Simulation summary

* Zr2N2O in C2/m, (010) surface, 4.3 Å film: PBEsol valence band maximum below the vacuum level 4.79 eV
* Cd₂HgS₂Se in #36, (100) face, d_slab = 12.6 Å: HISS calculated bandgap 2.32 eV
* Mn₂ZnC in #194: PET-OMat-S (machine-learned potential) E_form -0.11 eV atom⁻¹
* ordered AgAl₀.₂₅Ga₀.₇₅S₂ in #5: PET-OMAD-S (machine-learned potential) G_Hill 20.24 GPa, E_Hill 55.32 GPa, highest Γ-point phonon frequency of the simulation cell 427.8 cm⁻¹, mixing enthalpy with respect to I4̄2d AgGaS₂ and I4̄2d AgAlS₂ 0.539 meV/atom, ν_VRH 0.367, longitudinal wave speed c_L in a polycrystal 4.575 km/s
* VRe2O8 in P-3m1: r2SCAN+rVV10 mass density 5.570 g/cc, mean nearest-neighbor separation 1.768 Å, lattice parameter a 5.729 Å, lattice parameter c 5.783 Å, average bond length from Re to its 4 closest atoms 1.748 Å
* Fe₄Pt₂Pd₂GaSi₂Ge in #107: SevenNet-0 (machine-learned potential) G_Hill 25.70 GPa, E_Hill 73.86 GPa, highest Γ-point phonon frequency of the simulation cell 407.2 cm⁻¹, mixing enthalpy with respect to P4mm Fe₂PtPdSiGe and P4mm Fe₂PtPdGaSi -0.473 meV/atom, ν_VRH 0.437, longitudinal wave speed c_L in a polycrystal 4.622 km/s
* MgZrCo in #63, (110) face, d_slab = 12.4 Å: PBEsol work function Φ 2.93 eV
* Ta₂CuAl₅ in #123, neutral copper monovacancy, 32 atoms per supercell: r2SCAN mean outward relaxation of the nearest neighbours around the defect -0.005 Å, greatest distance moved by any host atom 0.024 Å